baddeleyite (ZrO2), (Cl_O + Ga_Zr) complex, charge -1, spin 1/2, on the O site with 3 Zr at a mean 2.09 Å, about C1 symmetry, nucleus: Zr with 6 O at 2.12 to 2.29 Å and 1 Cl at 2.51 Å, with the most spin by HSE06 (remark: hardly checked against measurements for such a metal; this charge is never the stable one; the orbital term is left out, and may be large; the isotropic part lacks core polarization) → axial ⁹¹Zr hyperfine coupling b (A∥ = a + 2b) -11.2 MHz